ordered Ge0.4Si0.6 (C2/m) was studied in GFN1-xTB (tight binding), where its mean atomic volume equals 22.9 Å^3/atom. ordered InP0.5Sb0.5 (R3m) was studied in DFT-PBEsol, where its lattice parameter a equals 4.377 Å, its lattice parameter c equals 21.57 Å, its ρ_calc equals 5.321 g/cm^3 and its average nearest-neighbor distance equals 2.619 Å. EuOs4Sb12 (Im-3) was studied in MACE-MPA-0 (machine-learned potential), where its E_form equals -0.15 eV/atom. ordered Ga0.5Al0.5N (P3m1) was studied in TPSS, where its calculated minimum vertical band gap equals 2.639 eV.